First-principles data

Ag2 Ge1 Hg1 Se4 (#121); r2SCAN+rVV10; formation energy: -0.22 eV atom⁻¹
Ag3 La2 Rb1 Te8 (#99); r2SCAN+rVV10; formation energy: -0.89 eV atom⁻¹
Co3 Cr1 (#187); DFT-r2SCAN; formation energy: 0.24 eV atom⁻¹
Mg1 Tc2 Zr3 (#123); DFT-r2SCAN; formation energy: -0.30 eV atom⁻¹
O2 Po1 (#225); r2SCAN+rVV10; formation energy: -1.10 eV atom⁻¹ [observed: formation enthalpy = -60 kcal/mol (298 K)]
Al1 As2 Na3 (#72); HSEsol; formation energy: -0.60 eV atom⁻¹
Mg2 O3 Zn1 (#71); DFT-HSE06; formation energy: -2.34 eV atom⁻¹
Zn2SiO4-III; r2SCAN+rVV10; formation energy: -2.27 eV atom⁻¹ [observed: Zn2SiO4 (willemite, R-3): formation enthalpy = -1636.5 kJ/mol, or -2.4231 eV/atom (298 K)]
Cu1 O4 Sr2 (#139); DFT-r2SCAN; formation energy: -2.02 eV atom⁻¹
Ge1 O2 (#43); r2SCAN+rVV10; formation energy: -1.69 eV atom⁻¹ [observed: Ge1 O2 (phase not stated): formation enthalpy = -535 kJ/mol]
Ge1 K1 Nd1 S4 (#4); r2SCAN+rVV10; formation energy: -1.48 eV atom⁻¹
Ca16 N7 O41 Ta7 Zr9 (#1); DFT-r2SCAN; formation energy: -3.14 eV atom⁻¹
Cd2 Ge7 O16 (#117); DFT-HSE06; formation energy: -1.62 eV atom⁻¹
Ge2 La1 Li4 (#136); DFT-r2SCAN; formation energy: -0.53 eV atom⁻¹
Co1 O5 Ti2 (#63); r2SCANh; formation energy: -2.90 eV atom⁻¹
Cd1 Cu2 In2 Se5 (#20); DFT-r2SCAN; formation energy: -0.59 eV atom⁻¹